DFT results

ScZnAsO (space group R-3m); HSE; E_f: -1.78 eV per atom
Gd2Cu2GeSn (space group P-6m2); GGA-PBEsol; E_f: -0.64 eV per atom
SrAg2Te2 (space group I4/mmm); r2SCAN+D3(BJ) (remark: doubtful: it includes the strain energy of another functional's geometry); E_f: -0.79 eV per atom
ordered W0.6Mo0.4C (space group P-6m2); r2SCAN-L; E_f: -0.21 eV per atom
Pt3Pd6Tl2Cd (space group C2/m); r2SCAN+rVV10+SOC (remark: doubtful: it includes the strain energy of another functional's geometry); E_f: -0.20 eV per atom
β-dicobalt diphosphate; GGA-PBEsol; E_f: -1.66 eV per atom
Cu4Zn2Si2Se5S3 (space group P1); GGA-PBEsol; E_f: -0.46 eV per atom
LaLuScCu3 (space group I4/mmm); MACE-MPA-0 (machine-learned potential); E_f: -0.23 eV per atom
ordered Al0.8Ga0.2As (space group Imm2); HSE (remark: doubtful: it includes the strain energy of another functional's geometry); E_f: -0.61 eV per atom
SrCa2NAs (space group P4/mmm); PET-OMAD-S+D3(BJ) (machine-learned potential); E_f: -1.19 eV per atom
Ti2PdAl3 (space group R-3m); WC (remark: doubtful: it includes the strain energy of another functional's geometry); E_f: -0.55 eV per atom
ordered Hg0.5Cd0.5Te (space group Pmc21); PET-OMat-S (machine-learned potential); E_f: -0.30 eV per atom
TiBiSe2 (space group P-6m2); r²SCAN; E_f: -0.89 eV per atom
CaSrAgGa (space group F-43m); MS0; E_f: -0.30 eV per atom
MgLa2 (space group P4/mmm); GGA-PBEsol; E_f: -0.05 eV per atom
NbSn3S8 (space group P-3m1); optPBE-vdW; E_f: -0.62 eV per atom